* Co$_{3}$Ag$_{2}$Cu$_{2}$ (space group I4mm): LDA electronic DOS in a window of about ±0.2 eV centered on the Fermi energy 0.995 states/eV per atom, spin polarization near the Fermi level -68.15 %, highest spin magnetic moment among all atomic sites 1.635 μ_B
* RbTlSc2Se4 (space group P-6m2), on the lattice of RbTlSc2S4: r2SCAN calculated direct gap E$_{g}$,dir 1.881 eV